| crystal | symmetry | system | method | remark | result |
|---|---|---|---|---|---|
| the reaction SiClI2* → SiI2* + Cl* on Si-terminated Mo3Si(110) | - | - | RPBE//rev-vdW-DF2 | not checked against measurements | reaction energy (each species adsorbed separately) 0.39 eV |
| 4H-SiC | P63mc, hexagonal | N_C–O_i, 4H polytype, charge 0, spin 1/2, on the quasi-cubic site of C, about Cs symmetry, nucleus: Si with 4 C at 1.88 to 1.89 Å, 2.71 Å from the atom with the most spin, mean of 2 alike | HSE06 hybrid DFT | this charge is never the stable one | net spin on the atom (in its Voronoi cell) 0.045 electrons; net s spin on the atom (in its PAW sphere) 0.003 electrons; net p spin on the atom (in its PAW sphere) 0.001 electrons; net d spin on the atom (in its PAW sphere) 0.009 electrons |
| SiI2N(CH3)2(ads) → SiIN(CH3)2(ads) + I(ads) on Si-terminated tetragonal MoSi2(112) | - | - | harmonic transition-state theory on rev-vdW-DF2 | this method missed its lab check on barriers; the saddle has no imaginary mode on a rigid slab | log10 of the forward rate constant in s⁻¹ (200 °C) 12.1; log10 of the forward rate constant in s⁻¹ (300 °C) 12.1; log10 of the forward rate constant in s⁻¹ (400 °C) 12.2; log10 of the backward rate constant in s⁻¹ (300 °C, per site at unit coverages) 9.6 |
| low quartz (SiO2) | - | Si_i defect, charge +3, spin 1/2, about C1 symmetry, nucleus: O with 2 Si at 1.62 to 1.65 Å, 2.53 Å from the atom with the most spin | r2SCAN on HSE06 geometries | this charge is never the stable one | quadrupole coupling eQVzz/h of ¹⁷O -4.21 MHz; net spin on the atom (in its Voronoi cell) 0.099 electrons |
| Co segregated at the Σ7 (321)[-111] symmetric tilt grain boundary in fcc Rh | - | area per solute atom of 0.81 nm² | RPBE | the same calculation in r2SCAN missed its lab check | segregation energy from a substitutional site in bulk Rh (negative if bound) (most stable site) -0.23 eV |
| CH3NH2* → CH3* + NH2* on the Si-terminated C49-TiSi2(021) surface (a < c < b) | - | - | RPBE//rev-vdW-DF2 | not checked against measurements | reaction energy (each species adsorbed separately) -1.32 eV |
| Si vacancy near the interface of SiO2 on the (0001) and (000-1) faces of 4H-SiC | - | 0.7 Å into the 4H-SiC from interface 1, the Si face, (0001), of 4H-SiC against SiO2, at a site bonded to 3 C + 1 O | TASK | one site in one model; includes a wider rearrangement of the stack; its rebonding leaves an atom further out short of a bond; not converged with the cell's size; a broken-symmetry spin state; the same calculation in HSE06 missed its lab check | effective correlation energy U (charge -2) 0.81 eV |
| bare Ru(0001) | - | C atom (in CO; bonded to O, and to 3 Ru of the surface) of the adsorbed product of the step Ru(dmbd)(CO)3 → Ru(dmbd)(CO)2* + CO* (dmbd = 2,3-dimethylbutadiene), coverage 0.99 per nm² | r2SCAN on r2SCAN+rVV10 geometries | the product may have lower forms | Bader charge of C (ground state) 0.62 e; Bader charge of C (with the core hole, counting its charge) -0.07 e; adsorbate's gain of Bader electrons with the core hole (which overstates the charge transfer) 1.16 |
| metal-ferroelectric-metal stack of (001)-oriented P4mm PbTiO3 and Pt(001) electrodes at zero bias | - | 25 cation planes thick, ending in PbO, fcc Pt strained to fit the film, abrupt single-domain model, planes counted from the interface that the polarization points away from | r2SCAN+rVV10 | not checked against measurements | out-of-plane polar cation-anion offset in cation plane 19 0.46 Å; out-of-plane polar cation-anion offset in cation plane 20 0.33 Å; out-of-plane polar cation-anion offset in cation plane 21 0.46 Å; out-of-plane polar cation-anion offset in cation plane 22 0.33 Å; out-of-plane polar cation-anion offset in cation plane 23 0.46 Å; out-of-plane polar cation-anion offset in cation plane 24 0.34 Å |
| wurtzite GaN alloyed with Ca and Hf at 8.33% and 8.33% of the cation sites, respectively | - | 0 GPa, Ga40Ca4Hf4N48 quasirandom supercell, single configuration | HSE06 on r2SCAN+rVV10 geometries | this method missed its lab check | calculated band gap (counting any defect levels) 2.9 eV |
| NH2/NH-terminated amorphous Si3N4 (4.3 NH2/nm², 4.3 NH/nm²) | - | reaction N-H* + Hf(NMe2)4 → N-Hf(NMe2)3* + HNMe2 (Hf(NMe2)4 = tetrakis(dimethylamido)hafnium) at a full inhibitor layer of acetylacetone (enol) (bound by Hacac + NH2* → C5H7O2* + NH3; 3.4 per nm²), less one molecule per cell,, 1.16 nm² periodic slab model | optB88-vdW//r2SCAN+rVV10 | not checked against measurements; its edge-sharing tetrahedra may be unusually reactive; one patch of a glass that a learned potential made; the slab has a lower form | transition-state energy (relative to the separated reactants) 0.98 eV; activation barrier (from the adsorbed state) 2.20 eV; shift of the transition-state energy by the inhibitor (inhibited less uninhibited surface, each at its best site) 1.92 eV; reaction energy (from the separated reactants to the adsorbed products) 0.54 eV; reaction energy (from the separated reactants to the separated products) 0.55 eV |
| model native oxide of W: a-WO3, 4.1 OH nm⁻² | - | reaction O-H* + MoCp2H2 → O-MoH2(C5H5)* + CpH (MoCp2H2 = bis(cyclopentadienyl)dihydridomolybdenum), 1.46 nm² periodic slab model | rev-vdW-DF2//r2SCAN+rVV10 | not checked against measurements; one patch of a glass that a learned potential made | reaction energy (from the separated reactants to the adsorbed products) -0.64 eV; reaction energy (from the separated reactants to the separated products) 0.58 eV; desorption energy of the gaseous product 1.22 eV |
| ferroelectric Pca2_1 HfO2(001) film sandwiched between Mo(110) electrodes under short-circuit conditions | - | 6 cation layers in the film, Mo (bcc, Im-3m) strained to the film's in-plane lattice, sharp-interface monodomain model, P defined with respect to cubic fluorite | TASK on r2SCAN+rVV10 geometries | the same calculation in r2SCAN+rVV10 missed its lab check; the film is so thin that its interfaces distort its middle; includes any change in the interface's bonding | change in the electron barrier on polarization switching (pointing away from the electrode minus toward it) -0.22 eV |
| orthorhombic TiSi | Pnma, orthorhombic | unsupported Ø 0.55 nm nanowire with [001] axial orientation, made, 8 atoms/cell, cell formula Ti4Si4 | PBEsol on rescaled r2SCAN geometries | not checked against measurements; the density wasn't fully converged | excess energy over the bulk crystal (0 K) 1.457 eV/atom; excess energy per nominal surface area (0 K) 2.19 J/m² |
| the reaction COOH* → CO2* + H* on W(110) | - | - | RPBE//rev-vdW-DF2 | - | activation barrier from the adsorbed reactant 0.86 eV |
| Si–O bond scission by aqueous HF in the presence of H3O⁺ for the SiH(OH)2–OSiH3 cluster model of hydrogen silsesquioxane (HSQ) | - | explicit solvation by 3 extra waters, 1 molar etchant in preassociated form, associative channel | ωB97M-V/SMD//B3LYP-D4 | this method missed its lab check; in ωB97M-V/SMD it lies below a neighboring minimum, so is no barrier from that side | Gibbs energy of the third transition state relative to the separated reactants (Si-O breaks, 25 °C) 32.8 kJ/mol |
| an antiparallel bilayer of SnS2 in AbC CbA stacking | - | at -2% biaxial strain, sites lettered from the bottom, anions in capitals | DFT-LDA | not checked against measurements | energy relative to AbC AcB stacking 69.61 meV per unit cell; interlayer spacing between the facing atomic planes 3.642 Å |
| C2 on Al-terminated RuAl(100) | - | - | RPBE//rev-vdW-DF2 | the same calculation in rev-vdW-DF2 missed its lab check | formation energy (against CH4(g) and H2(g)) 4.44 eV |
| the reaction HCl* → Cl* + H* on Co/Si-terminated CoSi(100) precovered with 8.5 Cl per nm² | - | 1.17 nm² cell | harmonic transition-state theory on rev-vdW-DF2 | this method missed its lab check on clean surfaces' barriers; the surface itself rearranges; the layer rearranges into a higher form than its reference, and a lower one may exist | log10 of the backward rate constant in s⁻¹ (300 °C, per site at unit coverages) 10.2 |
| isolated neutral Cl–Re atom pair | - | lowest electronic state located, positive if the negative end points away from Re | scalar-relativistic r2SCAN | - | dipole moment (1.3 Å apart) -0.16 D; dipole moment (1.4 Å apart) 0.27 D; dipole moment (1.5 Å apart) 0.66 D; dipole moment (1.6 Å apart) 0.70 D; dipole moment (1.8 Å apart) 0.95 D; dipole moment (2 Å apart) 1.48 D |
| organosilicate glass (SiCOH) with 25% of its bridges as Si-CH2-Si (Si32C16O48H32 model) | - | one CO2 molecule, permeation bottleneck of one glass cell, within a ring comprising 7 silicon and 7 oxygen atoms, nearest atom of the undisturbed matrix 2.45 Å from the centre, shortest contact 2.58 Å, O to H | r2SCAN+rVV10 | the glass is a bond-switching model | length of the hop over the barrier 3.2 Å; largest net move of an atom of the glass in the hop over the barrier 0.3 Å; barrier of that single hop from its shallower side (at coarser settings) 0.11 eV; barrier of that single hop from its deeper side (at coarser settings) 0.35 eV |
| baddeleyite-type HfO2 | - | Rh_i defect, total magnetic moment 0 μB for q = +1 and 1 μB for q = 0 | DD-r2SCAN | one charge is never the lowest (negative U); from an extrapolated curve; such barriers missed their lab check, and real ones can be far lower | classical capture barrier from the configuration-coordinate curves (electron capture at charge +1) 0.01 eV |
| amorphous In-Ga-Zn oxide (In:Ga:Zn = 2:2:1) | - | Zn atom (bonded to 4 O; 2.95 Å from the defect) at interstitial H (charge -1; as a hydroxyl; nearest metals Zn at 2.5 Å, Ga at 2.5 Å, In at 2.8 Å, Zn at 2.8 Å and In at 3.0 Å) | r2SCAN meta-GGA | such values missed their lab check; a learned potential made the glass; metals trap two of the electrons, and in HSE06 such forms are almost never as stable as charge +1 | quadrupole coupling C_Q of ⁶⁷Zn 13.0 MHz; field-gradient asymmetry η 0.16 |
| gaseous RuMe(CO) | - | name: carbonyl(methyl)ruthenium | ωB97X-D3(BJ) | - | shortest Ru-C distance (center to ligand) 1.787 Å; longest Ru-C distance (center to ligand) 2.015 Å; C-Ru-C angle 94 degrees |